DFT results

| Formula | System | Method | Remark | NQCC C_Q for ¹⁷O [MHz] | Electric field gradient asymmetry parameter |
|---|---|---|---|---|---|
| a-InGaZnO4 at a low density of 4.75 g/cm³ | O atom (bonded to 1 In, 1 Ga and 1 Zn; 3.59 Å from the defect) at an O vacancy (charge +2; the missing O was bonded to 2 In and 1 Zn; nearest metals Zn at 2.4 Å, Zn at 2.8 Å, In at 2.9 Å, Ga at 3.9 Å and Zn at 4.0 Å) | r2SCAN meta-GGA | such values missed their lab check; a learned potential made the glass; includes a lasting rearrangement of the glass | 6.14 | 0.50 |